Simulation summary

compound & space group & system & method & result \\
\hline
Ga$_5$AlP$_4$As$_2$ & Cm, #8 & (100) in-plane biaxial strain of -4.5% & PET-OMat-S+D3(BJ) (machine-learned potential) & E(ε) − E(0) 36.41 meV/atom; average in-plane normal stress (+ tensile, − compressive) -6.519 GPa \\
TiMo & C2/m, #12 & uniaxial [001] strain of +1.5% & PET-OMat-S (machine-learned potential) & E(ε) − E(0) 1.347 meV/atom; uniaxial normal stress (compression negative) 1.781 GPa \\